DFT results

When the band of the rock of CH3 bonded to Si (mixed with the antisymmetric Si-C stretch of CH3 bonded to Si; the 2nd highest in wavenumber of 3 such; 2 modes per cell) at the reacting site before the step O-SiMe3* + HfCl4 → O-HfCl3* + SiMe3Cl (earlier: SiMe3(NMe2) binds at O-H and loses NMe2 as HNMe2) on (101)-oriented alpha-cristobalite SiO2 with 4.9 Q3 Si-OH surface sites per nm² (1.6 nm² cell) is calculated with rev-vdW-DF2 (remark: not checked against measurements), the integrated IR absorption intensity per cell, polarised along the surface normal is 0.3 km/mol. We ran HSE06-D3(BJ) on the band of the bend of NH bonded to Ru and Si (the lower in wavenumber of 2 such; one mode per cell) at the reacting site after the step N-H* + RuCp2 → N-Ru(C5H5)* + CpH on β-Si3N4(0001) with 6.0 NH2 and 6.0 NH per nm² (1.5 nm² cell) (remark: not checked against measurements; the product may have lower forms; less sure, as it couples to atoms that were held) and found that its integrated IR absorption intensity per cell, polarised along the surface normal is 0.4 km/mol. When the band of the bend of SiH bonded to three Si (2 modes per cell) at the reacting site after the step Cl* + H* → HCl(g) (at two top atoms that face each other across a trough (Ge-Cl and Ge-H)) on Si(110) surface with all other sites capped by H (1.3 nm² cell) is calculated with DFT-PBEsol (remark: not checked against measurements; the product may have lower forms), the integrated IR absorption intensity per cell, polarised along the surface normal is 0.7 km/mol. When the band of the Hf-O stretch of OH bonded to two Hf (mixed with the antisymmetric Hf-O stretch of O bonded to four Hf; antisymmetric Hf-O stretch of O bonded to C and two Hf; one mode per cell) at the reacting site after the step O-H* + Hf(OMe)4 → O-Hf(OMe)3* + MeOH on hydroxylated monoclinic HfO2(-111), with 2.3 terminal OH and 2.3 bridging OH per nm² (1.3 nm² cell) is calculated with r2SCAN+rVV10 (remark: not checked against measurements; the product may have lower forms; less sure, as it couples to atoms that were held), the integrated IR absorption intensity per cell, polarised along the surface normal is 12 km/mol. When the band of the skeletal bend at OH bonded to Ga and In (mixed with the skeletal bend at C bonded to three C and N; In-O stretch of OH bonded to Ga and In; one mode per cell) at the reacting site before the step O-H* + O-SiH2(NHtBu)* → (O)2SiH2* + tBuNH2 (earlier: SiH2(NHtBu)2 binds at O-H and loses NHtBu as tBuNH2) on OH-terminated amorphous InGaZnO4 (6.9 OH nm⁻²) (1.2 nm² cell) is calculated with DFT-PBEsol (remark: not checked against measurements; one small patch, and a learned potential made the glass; less sure, as it couples to atoms that were held; rough, from few k-points), the infrared intensity per cell, sum of the two in-plane polarizations is 15 km/mol. We ran r2SCAN+rVV10 on the band of the bend of OH bonded to three Al (the 4th highest in wavenumber of 4 such; 2 modes per cell) at the reacting site after the step O-H* + SiMe3(NMe2) → O-SiMe3* + HNMe2 on hydroxylated α-Al2O3(1-102), with 4.1 terminal OH and 4.1 bridging OH per nm² (1.2 nm² cell) (remark: not checked against measurements; the product may have lower forms) and found that its integrated IR absorption intensity per cell, polarised along the surface normal is 55 km/mol.